Simulation summary

HSE06 hybrid DFT run on A-type La₂O₃, lanthanum-site zirconium paired with a missing oxygen atom, charge -2, spin 3/2, on the O site with 4 La at a mean 2.39 Å, about C3v symmetry, nucleus: La with 7 O at 2.36 to 2.79 Å, 3.7 Å from the atom with the most spin (remark: hardly checked against measurements for such a metal; the orbital term is left out, and may be large; the isotropic part lacks core polarization) finished: principal ¹³⁹La hyperfine value (smallest in size) = 50.6 MHz, principal ¹³⁹La hyperfine value (middle in size) = 50.6 MHz, principal ¹³⁹La hyperfine value (largest in size) = 70.5 MHz